reaction Mo(cyclo[C(CH2CH2)CHCHCHCH])(EtCp)* → Mo(EtCp)* + cyclo[C(CH2CH2)CHCHCHCH]* on Mo(110) / RPBE//rev-vdW-DF2 (remark: this method puts whole depositions too far uphill) / ΔE of reaction with adsorbates at infinite separation: -0.07 eV
dissociation step *CCCHCO → *CHCC + *CO on the (10-11) facet of Ru / optB88-vdW//rev-vdW-DF2 (remark: not checked against measurements) / ΔE of reaction with adsorbates at infinite separation: -0.70 eV